Calculated properties

Sr3Pt3Ga8 (space group C2/m) | DFT (r2SCAN) | plasma frequency: 3.44 eV | rms Fermi velocity: 5.46 ×10⁵ m/s | resistivity times mean free path: 24.4 ×10⁻¹⁶ Ω m² | lowest plasma frequency: 2.26 eV | highest plasma frequency: 4.57 eV | resistivity times mean free path along best axis: 14.0 ×10⁻¹⁶ Ω m²
AgAmRaSe₃ (space group #63) | r2SCAN+rVV10 | plasma frequency: 1.34 eV | rms Fermi velocity: 1.95 ×10⁵ m/s | resistivity times mean free path: 57.7 ×10⁻¹⁶ Ω m² | lowest plasma frequency: 0.71 eV | highest plasma frequency: 1.77 eV | resistivity times mean free path along best axis: 33.7 ×10⁻¹⁶ Ω m²
Ba₃Ga₂Si₃ (space group #63) | DFT (r2SCAN) | plasma frequency: 2.39 eV | rms Fermi velocity: 3.57 ×10⁵ m/s | resistivity times mean free path: 33.1 ×10⁻¹⁶ Ω m² | lowest plasma frequency: 1.88 eV | highest plasma frequency: 3.05 eV | resistivity times mean free path along best axis: 21.0 ×10⁻¹⁶ Ω m²
HoLiSn (space group #186) | DFT (r2SCAN) | plasma frequency: 1.84 eV | rms Fermi velocity: 4.02 ×10⁵ m/s | resistivity times mean free path: 62.8 ×10⁻¹⁶ Ω m² | lowest plasma frequency: 1.64 eV | highest plasma frequency: 1.93 eV | resistivity times mean free path along best axis: 59.6 ×10⁻¹⁶ Ω m²
Au₂Sc₃Zn₇ (space group #166) | DFT (r2SCAN) | plasma frequency: 4.35 eV | rms Fermi velocity: 4.30 ×10⁵ m/s | resistivity times mean free path: 12.2 ×10⁻¹⁶ Ω m² | lowest plasma frequency: 4.09 eV | highest plasma frequency: 4.48 eV | resistivity times mean free path along best axis: 11.2 ×10⁻¹⁶ Ω m²
CuMgNiY (space group #216) | DFT (r2SCAN) | plasma frequency: 5.81 eV | rms Fermi velocity: 5.97 ×10⁵ m/s | resistivity times mean free path: 9.05 ×10⁻¹⁶ Ω m²
o-BFe₃ | DFT (r2SCAN) | plasma frequency: 4.01 eV | rms Fermi velocity: 3.75 ×10⁵ m/s | resistivity times mean free path: 14.4 ×10⁻¹⁶ Ω m² | lowest plasma frequency: 3.94 eV | highest plasma frequency: 4.12 eV | resistivity times mean free path along best axis: 13.6 ×10⁻¹⁶ Ω m²
Si₅Y₆ (space group #72) | DFT (r2SCAN) | plasma frequency: 1.65 eV | rms Fermi velocity: 2.24 ×10⁵ m/s | resistivity times mean free path: 46.6 ×10⁻¹⁶ Ω m² | lowest plasma frequency: 1.34 eV | highest plasma frequency: 1.85 eV | resistivity times mean free path along best axis: 42.5 ×10⁻¹⁶ Ω m²
BaBi₅ (space group #71) | r2SCAN+rVV10 | plasma frequency: 5.34 eV | rms Fermi velocity: 8.25 ×10⁵ m/s | resistivity times mean free path: 15.6 ×10⁻¹⁶ Ω m² | lowest plasma frequency: 4.31 eV | highest plasma frequency: 6.53 eV | resistivity times mean free path along best axis: 11.3 ×10⁻¹⁶ Ω m²
Ag₅Pd₂Sr₄ (space group #10) | DFT (r2SCAN) | plasma frequency: 4.34 eV | rms Fermi velocity: 7.04 ×10⁵ m/s | resistivity times mean free path: 19.2 ×10⁻¹⁶ Ω m² | lowest plasma frequency: 3.87 eV | highest plasma frequency: 4.67 eV | resistivity times mean free path along best axis: 16.3 ×10⁻¹⁶ Ω m²
Co₄CuHf (space group #216) | DFT (r2SCAN) | plasma frequency: 4.29 eV | rms Fermi velocity: 2.92 ×10⁵ m/s | resistivity times mean free path: 9.11 ×10⁻¹⁶ Ω m² | spin polarisation of current: 28 %
Ag₂Pd₉Sb (space group #123) | DFT (r2SCAN) | plasma frequency: 3.12 eV | rms Fermi velocity: 3.04 ×10⁵ m/s | resistivity times mean free path: 19.1 ×10⁻¹⁶ Ω m² | lowest plasma frequency: 2.98 eV | highest plasma frequency: 3.19 eV | resistivity times mean free path along best axis: 18.3 ×10⁻¹⁶ Ω m²
Au₂CaGeSn (space group #129) | DFT (r2SCAN) | plasma frequency: 5.52 eV | rms Fermi velocity: 8.64 ×10⁵ m/s | resistivity times mean free path: 14.4 ×10⁻¹⁶ Ω m² | lowest plasma frequency: 5.42 eV | highest plasma frequency: 5.72 eV | resistivity times mean free path along best axis: 14.3 ×10⁻¹⁶ Ω m²
AuBa₅O (space group #15) | DFT (r2SCAN) | plasma frequency: 1.28 eV | rms Fermi velocity: 2.16 ×10⁵ m/s | resistivity times mean free path: 70.7 ×10⁻¹⁶ Ω m² | lowest plasma frequency: 1.18 eV | highest plasma frequency: 1.33 eV | resistivity times mean free path along best axis: 63.8 ×10⁻¹⁶ Ω m²
Ge₃SiTi₄ (space group #11) | DFT (r2SCAN) | plasma frequency: 2.04 eV | rms Fermi velocity: 3.40 ×10⁵ m/s | resistivity times mean free path: 42.3 ×10⁻¹⁶ Ω m² | lowest plasma frequency: 2.00 eV | highest plasma frequency: 2.07 eV | resistivity times mean free path along best axis: 40.9 ×10⁻¹⁶ Ω m²
GaIrTa (space group #187) | DFT (r2SCAN) | plasma frequency: 5.98 eV | rms Fermi velocity: 7.72 ×10⁵ m/s | resistivity times mean free path: 10.7 ×10⁻¹⁶ Ω m² | lowest plasma frequency: 4.97 eV | highest plasma frequency: 7.61 eV | resistivity times mean free path along best axis: 6.33 ×10⁻¹⁶ Ω m²
Ag₄Al₃ (space group #2) | DFT (r2SCAN) | plasma frequency: 6.54 eV | rms Fermi velocity: 11.0 ×10⁵ m/s | resistivity times mean free path: 13.2 ×10⁻¹⁶ Ω m² | lowest plasma frequency: 5.97 eV | highest plasma frequency: 7.15 eV | resistivity times mean free path along best axis: 11.2 ×10⁻¹⁶ Ω m²
YbZn2As2 (space group P-3m1) | DFT (r2SCAN) | plasma frequency: 1.06 eV | rms Fermi velocity: 2.67 ×10⁵ m/s | resistivity times mean free path: 146 ×10⁻¹⁶ Ω m² | lowest plasma frequency: 0.61 eV | highest plasma frequency: 1.22 eV | resistivity times mean free path along best axis: 117 ×10⁻¹⁶ Ω m²
Ge₃La₄Zn (space group #25) | DFT (r2SCAN) | plasma frequency: 2.06 eV | rms Fermi velocity: 3.08 ×10⁵ m/s | resistivity times mean free path: 38.8 ×10⁻¹⁶ Ω m² | lowest plasma frequency: 1.23 eV | highest plasma frequency: 3.02 eV | resistivity times mean free path along best axis: 18.8 ×10⁻¹⁶ Ω m²
AgBa₂Ge (space group #11) | DFT (r2SCAN) | plasma frequency: 2.10 eV | rms Fermi velocity: 2.97 ×10⁵ m/s | resistivity times mean free path: 35.4 ×10⁻¹⁶ Ω m² | lowest plasma frequency: 1.56 eV | highest plasma frequency: 2.84 eV | resistivity times mean free path along best axis: 19.7 ×10⁻¹⁶ Ω m²
GeMg₂P₂Rh₅ (space group #127) | DFT (r2SCAN) | plasma frequency: 4.34 eV | rms Fermi velocity: 5.64 ×10⁵ m/s | resistivity times mean free path: 16.8 ×10⁻¹⁶ Ω m² | lowest plasma frequency: 2.81 eV | highest plasma frequency: 6.39 eV | resistivity times mean free path along best axis: 8.06 ×10⁻¹⁶ Ω m²
Al₂Ca₃Ni₂ (space group #57) | DFT (r2SCAN) | plasma frequency: 1.92 eV | rms Fermi velocity: 2.25 ×10⁵ m/s | resistivity times mean free path: 33.9 ×10⁻¹⁶ Ω m² | lowest plasma frequency: 1.23 eV | highest plasma frequency: 2.40 eV | resistivity times mean free path along best axis: 24.5 ×10⁻¹⁶ Ω m²
Mo₂Si₅Ti₄ (space group #72) | DFT (r2SCAN) | plasma frequency: 2.44 eV | rms Fermi velocity: 3.01 ×10⁵ m/s | resistivity times mean free path: 26.5 ×10⁻¹⁶ Ω m² | lowest plasma frequency: 1.17 eV | highest plasma frequency: 3.12 eV | resistivity times mean free path along best axis: 17.1 ×10⁻¹⁶ Ω m²
Ir₄MgTi₃ (space group #166) | DFT (r2SCAN) | plasma frequency: 3.33 eV | rms Fermi velocity: 2.95 ×10⁵ m/s | resistivity times mean free path: 14.4 ×10⁻¹⁶ Ω m² | lowest plasma frequency: 3.25 eV | highest plasma frequency: 3.36 eV | resistivity times mean free path along best axis: 14.1 ×10⁻¹⁶ Ω m²